Computed values

SnSi2O6 (space group No. 5), ε_biax = +2.4% in the (010) plane by MACE-MPA-0 (machine-learned potential) -> energy relative to the unstrained cell 4.805 meV/atom, mean in-plane stress, positive in tension 2.094 GPa
Sr3NbRu2O9 (space group No. 65), ε_biax = +1% in the (001) plane by MACE-MPA-0 (machine-learned potential) -> energy relative to the unstrained cell 1.944 meV/atom, mean in-plane stress, positive in tension 2.354 GPa
GaAl5P3Sb3 (space group No. 8), ε_[010] = +2%, uniaxial by LDA -> energy relative to the unstrained cell 2.592 meV/atom, uniaxial stress, positive in tension 1.778 GPa
WMoN2 (space group No. 9), (010) biaxial strain, ε∥ = +1.5%, ε⊥ = 0 by MACE-MPA-0 (machine-learned potential) (remark: doubtful) -> energy relative to the unstrained cell 14.23 meV/atom, mean in-plane stress, positive in tension 14.58 GPa
Pb3SnSeTe3 (space group No. 123), +1% strain along the [110] axis, no transverse cell relaxation by GGA-PBEsol -> energy relative to the unstrained cell 1.118 meV/atom, uniaxial stress, positive in tension 1.232 GPa
Sr2Cu3InO7 (space group Pmmm), -1% uniaxial strain along [001] by PET-MAD-S 1.6 (machine-learned potential) -> energy relative to the unstrained cell 0.664 meV/atom, uniaxial stress, positive in tension -1.749 GPa
Re2MoO9 (space group P4/mmm), +4.5% biaxial strain in the (110) plane by PET-OMat-S (machine-learned potential) -> energy relative to the unstrained cell 62.92 meV/atom, mean in-plane stress, positive in tension 13.12 GPa
Ta3TiC4 (space group No. 47), ε_[010] = -1.5%, uniaxial by GGA-PBE -> energy relative to the unstrained cell 5.472 meV/atom, uniaxial stress, positive in tension -10.75 GPa